heavily Sb-doped α-Ga$_2$O$_3$ (R-3c), [Sb] = 6.5×10²⁰ cm⁻³ (1.56% of Ga sites), regularly spaced neutral dopants, constrained to the pristine r2SCAN cell, no SO coupling | TASK on r²SCAN geometries (remark: not checked against measurements; other states lie between the host-like edges) | theoretical dopant-induced band-gap change ΔE$_g$ between host-derived band edges 0.180 eV
wurtzite ZnO alloyed with Cd at 25% of the cation sites, (0001) epitaxial film, biaxial strain of 0%, alloy modelled by one Zn$_{36}$Cd$_{12}$O$_{48}$ SQS, spatially uniform P reversal passing through hexagonal BN-like layers | r²SCAN+rVV10 (remark: this method missed its lab check; real films switch at far lower fields) | intrinsic coercive field from the maximum slope of the switching path, forward 34.9 MV/cm | intrinsic coercive field for backward switching, from the steepest slope of the energy path 33.1 MV/cm
reaction Pt(acac)2(g) + 3/4 (CH3)3CNH2(g) → Pt(s) + 7/4 Hacac(g) + 3/4 CH3C(CH2)NH2(g) + 3/4 C2H4(g) + 1/2 CO(g), Hacac: acetylacetone (enol), acac: acetylacetonate | RPBE//rev-vdW-DF2 (remark: this method missed its lab check, putting depositions too far uphill) | electronic energy of reaction 0.36 eV | free energy of reaction, ΔG$_r$, at 200 °C and a partial pressure of 1 bar for each gas -1.54 eV | free energy of reaction, ΔG$_r$, at 300 °C and a partial pressure of 1 bar for each gas -1.89 eV | free energy of reaction, ΔG$_r$, at 400 °C and a partial pressure of 1 bar for each gas -2.23 eV
GaN (10$\bar{1}$0) slab with every top Ga bonded to one OH and every top N to one H, after swapping 1.0 OH/nm² for Cl, 0.99 nm² slab cell | rev-vdW-DF2//r²SCAN+rVV10 | vacuum-level shift ΔE$_{vac}$ from the unmodified surface, with the slab-interior potential as reference 0.25 eV
Ta$_2$C (space group P$\bar{3}$m1, trigonal), Rh diffusing interstitially | r²SCAN (remark: not checked against measurements) | E$_m$ in the (001) plane 3.32 eV | upper bound on the migration barrier for three-dimensional diffusion 3.94 eV | solution energy at the highest saddle point, relative to bulk Rh 8.57 eV
wurtzite ZnO with Ce on 2.08% of the cation sites and compensating vacancies on 2.08% of the cation sites, stress-free, one quasi-random Zn46CeO48 cell, uniform polarization reversal through the layered hexagonal structure | r²SCAN+rVV10 | average relative displacement of anions and cations on polarization reversal 1.293 Å | effective charge of an anion over its travel -2.00 e
gaseous WHCl2, name: dichlorohydridotungsten | binary-encounter-Bethe (BEB) theory on G0W0 levels//ωB97X-D3(BJ) (remark: not checked against measurements) | electron-impact ionization rate constant (Maxwellian EEDF, T$_e$ = 2 eV) 4.6e-16 m³/s | electron-impact ionization rate constant (Maxwellian EEDF, T$_e$ = 3 eV) 3.4e-15 m³/s | electron-impact ionization rate constant (Maxwellian EEDF, T$_e$ = 5 eV) 2.1e-14 m³/s | electron-impact ionization rate constant (Maxwellian EEDF, T$_e$ = 10 eV) 1e-13 m³/s
Si–N bond cleavage by HF at SiF$_2$-NH in the SiF$_2$NH(SiH$_2$NH) ring (silicon nitride cluster model) in aqueous solution, microsolvated by 3 extra waters, 1 mol/L etchant, associative route | ωB97M-V/SMD//B3LYP-D4 (remark: this method missed its lab check) | reactant complex (RC) electronic energy relative to infinitely separated reactants -19.1 kJ mol⁻¹ | electronic energy of the first transition structure (Si–F formation accompanied by H transfer) measured from the reactants at infinite separation -14.0 kJ mol⁻¹ | electronic energy ΔE of the first intermediate (an adduct) with the separated reactants as zero -40.3 kJ mol⁻¹ | electronic energy of the second saddle point (2 H transferred) relative to the separated-reactant asymptote -38.6 kJ mol⁻¹ | E$_{elec}$ rel. to isolated reactants (2nd intermediate, adduct) -134.0 kJ mol⁻¹ | relative electronic energy of TS3 (Si-N scission, separated reactants set to zero) -126.5 kJ mol⁻¹
β-ZrF$_4$ ($\bar{1}$11) surface, ligand transfer F* + Zn(C2H5)2 → C2H5* + ZnF(C2H5), which hands C2H5 to a top Zr atom (originally bonded to 6 F), 1.80 nm² slab cell | ωB97M-V//r²SCAN+rVV10 (remark: r2SCAN+rVV10 missed its lab check on barriers; a lower path may exist) | E$_a$ from the adsorbed state 0.46 eV | E$_{TS}$ relative to the separated reactants -0.17 eV | reverse activation energy from the adsorbed products 0.14 eV
clean (0001) surface of ruthenium, band of the antisymmetric C-H stretch of CH3 bonded to C (4 modes per cell) at the reacting site before the step ZnEt* → Zn* + Et* (earlier: ZnEt2 dissociates at its bond to Et), 1.0 nm² per periodic cell | GGA-PBEsol (remark: not checked against measurements) | out-of-plane IR intensity per cell 9.1 km/mol
β-Si3N4(0001) with 6.0 F and 6.0 NH per nm², Zr atom (in C6H18N3Zr; bonded to 3 N, and to F of the surface) of reacted Zr(NMe2)4 (split into C6H18FN3Zr (with F from the slab, with no bond to the surface) and C2H6N (on Si)), coverage 0.67 per nm² | r²SCAN+rVV10 (remark: other products may be lower) | zirconium–nitrogen bond length 2.03 Å | d(Zr–F_surf) 1.99 Å | z − z(top heavy atom of the adsorbate-free surface) 2.4 Å
gas-phase ligand-exchange reaction MoBr$_4$ + SiH$_2$I$_2$ → MoBr$_3$I + SiH$_2$BrI | r²SCAN-D4//ωB97X-D3(BJ) (remark: not checked against measurements) | ΔH‡ (298 K, triplet path, vs. separated reactants) 66.7 kJ mol⁻¹
HfO$_2$ (space group Pca2$_1$, orthorhombic), substitutional N impurity at the O site ($\mathrm{N_{O}}$), oxygen site having 3 hafnium neighbours, mean distance 2.10 Å, excess of spin-up over spin-down worth 0 μB at charge +3 and 1 μB at charge +2 | HSE (remark: it has rearranged away from the named sites; a lower electronic state was found; the carrier changes its orbital on the way; one vibration describes it poorly; from an extrapolated curve; such barriers missed their lab check, and real ones can be far lower) | classical barrier for electron capture at charge state +3 (configuration-coordinate diagram) 0.00 eV
W self-diffusion along the coincidence interface of W(110) with Al-terminated α-Al2O3(0001), coincidence-site match of 11:4 surface cells, θ = 7.1°, Al$_2$O$_3$ strain 3%, -3.4% | r²SCAN (remark: this method missed its lab check; an idealized interface; metastable, as the host can rebuild around the defect; the cell's two interfaces act on each other across the thin layer) | W self-interstitial E$_m$ ∥ [$\bar{1}$11] 2.33 eV | W self-interstitial E$_m$ ∥ [1$\bar{1}$2] 2.33 eV
4H-SiC (space group P6$_3$mc, hexagonal), Ga-Sc pair ($\mathrm{Ga_{Si}}$–$\mathrm{Sc_{Si}}$), 4H polytype, charge -1, spin 1/2, on the hexagonal site of Si and the quasi-cubic site of Si, about Cs symmetry, nucleus: C with 3 Si at 1.82 to 1.85 Å and 1 Sc at 2.10 Å, 3.59 Å from the atom with the most spin, mean of 2 alike | r²SCAN on HSE06 geometries | Voronoi spin population of the atom 0.030 electrons
(2×1) Si(100) dimer surface with NH$_2$–dimer–H units, NH$_2$ consistently on the same side of the row, recoil ejection of H from the surface, H bonded to 1 surface Si atom and 0.89 Å lower than the highest atom, initial velocity along the outward normal, 1.18 nm² supercell, T = 0 K | PBEsol on r²SCAN geometries (remark: the same calculation in r2SCAN missed its lab check on differences between elements' cohesive energies) | unrelaxed removal energy of neutral H (all atoms fixed) 3.49 eV
wurtzite ZnO (space group P63mc), Cr on Zn's site, charge +1, spin 3/2, about Cs symmetry, nucleus: Cr with 4 O at 1.88 to 1.92 Å, part of the defect and with the most spin | PBEsol on HSE06 geometries (remark: not checked against measurements) | chromium-53 nuclear quadrupole coupling constant (NQCC) -20.7 MHz
H-covered Nb(110) at a coverage of 26.1 H atoms/nm², starting from the clean surface, removal of one surface atom as Nb(g), 0.92 nm² slab cell | r²SCAN+rVV10 (remark: not checked against measurements; an upper bound) | ΔE$_{removal}$ at the most favorable site found, with any ligands drawn from the surface 8.66 eV
W (space group Im$\bar{3}$m, cubic), atomic oxygen adsorbed on the (110) surface, surface: vicinal (5 4 $\bar{1}$) (no reconstruction), step-edge direction: [1$\bar{1}$1], terrace width: 11.6 Å, coverage: 1 O per 8.2 Å of step, adsorption site: step, coordination: 2 step-edge W | r²SCAN+rVV10 on rescaled PBEsol geometries (remark: not checked against measurements) | ΔE vs. lowest-energy terrace site -0.34 eV
surface reaction AlCl2I* → AlCl2* + I* over η2-CuAl(001) (Al/Cu termination, b < c < a setting) | r²SCAN+rVV10//rev-vdW-DF2 (remark: this method puts whole depositions too far uphill) | reaction energy for separately adsorbed reactants and products 0.08 eV
SiO$_2$/Si(001) interface at a compressive biaxial strain of 1.5%, interstitial H (charge +1; 4.8 Å into the amorphous SiO2 from the interface; nearest its centre are H at 0.0 Å, O at 1.0 Å and O at 1.4 Å) in a stack | PBEsol on HSE06 geometries (remark: atoms' shifts narrowly missed their lab check; one small model of the interface) | defect-induced initial-state O 1s CLS of a single atom at 3.3 Å from the centre of the defect 1.06 eV | defect-induced O 1s core-level binding energy shift (initial-state approximation, mean of 3 atoms at 3.4 Å from the defect centre) 0.93 eV
(111)-oriented copper with 18.2 × 10¹⁴ nitrogen atoms/cm² added to its bare surface, recoil ejection of N from the surface, 6.513 eV primary knock-on atom N in the topmost position, 4 N–Cu bonds to the slab, directed along the normal toward vacuum, 0.66 nm² cell, 0 K, one simulation | r²SCAN molecular dynamics | potential energy change at 76.19 fs 5.52 eV
the gas-phase silylation MoI4 + Si2H6 → Mo(SiH3)I3 + SiH3I | ωB97X-D3(BJ) | newly formed Mo–Si bond distance in product 1 2.46 Å | Mo–Si Mayer bond order in the first product (new bond) 1.02 | Hirshfeld charge of Mo in the first product 0.30 e | Si-I bond length in the second product (bond formed by the reaction) 2.42 Å | Mayer bond order of the second product's new silicon–iodine bond 1.14 | q(Si) (Hirshfeld, second product) 0.28 e
NbN (100) surface, bare before adsorption, with 15.5 × 10¹⁴ H atoms/cm² adsorbed, reaction 1/2 H2(g) → H(surface), 0.78 nm² slab cell | r²SCAN+rVV10 (remark: not checked against measurements; a rebuilt layer, which a real surface needn't reach) | mean energy of reaction for building up this coverage from zero -0.15 eV | coverage-averaged reaction energy, 10.3 nm⁻² → this coverage -0.19 eV